Calculated properties

One impact of a neutral 25 eV Cl atom on reconstructed adsorbate-free β-Si3N4(0001) (perpendicular impact, aimed 1.78 Å laterally from a N atom lying 0.8 Å beneath the top and 0.46 Å from a Si atom 1.9 Å beneath the top, 0 K slab) was studied in DFT-r2SCAN (remark: not checked against measurements; one trajectory, not a mean), where its net energy change after the Cl impact: relaxed slab with the Cl plus whatever left it at rest, minus pristine slab plus free Cl equals -1.70 eV.
One impact of a neutral 50 eV Ar atom on amorphous SiO2 with 1.4 free OH per nm² (incident at 55° from the normal, on a line that passes 1.36 Å from O 3.6 Å below the top and 1.60 Å from O 4.2 Å below the top, slab at 0 K) was studied in RPBE on r²SCAN geometries (remark: not checked against measurements; a longer run might end differently; one trajectory, not a mean; a learned potential made the glass), where its net energy change after the Ar impact: relaxed slab with the Ar plus whatever left it at rest, minus pristine slab plus free Ar equals 4.54 eV.
One impact of a neutral 50 eV Ne atom on pristine monoclinic HfO2(-111) (perpendicular impact, aimed 0.80 Å laterally from an O atom lying 1.2 Å beneath the top and 1.59 Å from a Hf atom 1.2 Å beneath the top, 0 K slab) was studied in DFT-r2SCAN (remark: not checked against measurements; one trajectory, not a mean), where its net energy change after the Ne impact: relaxed slab with the Ne plus whatever left it at rest, minus pristine slab plus free Ne equals 3.77 eV.
Within PBEsol on r²SCAN geometries, one impact of a neutral 25 eV Ar atom on restructured form of amorphous Al2O3 with F (incident along the surface normal, aim point 0.1 Å from the topmost Al, trajectory 0.84 Å from F (1.3 Å above the top) and 0.10 Å from a top Al, T = 0 K) (remark: not checked against measurements; one trajectory, not a mean; a learned potential made the glass) is found to have an energy of the relaxed post-impact slab and all outgoing species at rest, relative to the initial slab plus the isolated projectile of 1.28 eV.
Within PBEsol on r²SCAN geometries, one impact of a neutral 5 eV H atom on Si(100)-(2×1) surface with all dimers doubly occupied by Br (one per dimer atom) (incident along the surface normal, aim point 0.1 Å from the topmost Si, trajectory 0.77 Å from Br (2.1 Å above the top) and 0.10 Å from a top Si, T = 0 K) (remark: not checked against measurements; a longer run might end differently; one trajectory, not a mean) is found to have a net energy change after the H impact: relaxed slab with the H plus whatever left it at rest, minus pristine slab plus free H of -0.98 eV.